1. monoclinic HfO2, Va(O)–Va(O) pair, charge -3, spin 1/2, on the O site with 4 Hf at a mean 2.20 Å and the O site with 4 Hf at a mean 2.20 Å, about Ci symmetry, nucleus: Hf with 6 O at 2.07 to 2.28 Å, with the most spin, mean of 2 alike: DD-PBE0 on HSE06 geometries (remark: hardly checked against measurements for such a metal; the orbital term is left out, and may be large; the isotropic part lacks core polarization) ¹⁷⁷Hf isotropic hyperfine parameter a_iso -11.2 MHz, axial hyperfine constant b of hafnium-177 with A∥ = a + 2b -3.65 MHz